Computed values

Task: estimate the r2SCAN-L result for the (100) surface of BaPt2Zn4 in P42/mnm (11.8 Å film) (remark: doubtful: it includes the strain energy of another functional's geometry).
Answer: surface energy 1.02 J m-2

Q: What does PET-OMat-S (machine-learned potential) give for the (11-20) surface of Cd2HgSSe2 in P3m1 (10.6 Å film)?
A: The surface energy is 0.23 J m-2.

Q: What does PET-OMat-S (machine-learned potential) give for the ordered Cd<sub>0.2</sub>Hg<sub>0.8</sub>S<sub>0.2</sub>Se<sub>0.8</sub> (010) surface in Imm2, #44 (8.6 Å thick layer)?
A: The surface energy is 0.14 J m-2.

Task: estimate the PET-MAD-S 1.6 (machine-learned potential) result for the (100) surface of BaMg2PtAu in I4mm (6.6 Å film).
Answer: surface energy 0.91 J m-2

Q: What does HSE06 hybrid DFT give for the InAu<sub>2</sub>Sb (110) surface in P4/mmm, #123 (5.6 Å thick layer) (remark: doubtful: it includes the strain energy of another functional's geometry)?
A: The surface energy is 0.39 J m-2.

Q: What does r2SCAN+D3(BJ) give for the (100) surface of CaAlSi in I41md (12.6 Å film) (remark: doubtful: it includes the strain energy of another functional's geometry)?
A: The surface energy is 1.14 J m-2.

Task: estimate the r2SCAN meta-GGA result for the Zr<sub>4</sub>NiGa (100) surface in I422, #97 (10.0 Å thick layer).
Answer: surface energy 1.97 J m-2

Task: estimate the SOGGA result for the Mn<sub>2</sub>Fe<sub>2</sub>Co (010) surface in Fmmm, #69 (5.9 Å thick layer) (remark: doubtful: it includes the strain energy of another functional's geometry).
Answer: surface energy 2.91 J m-2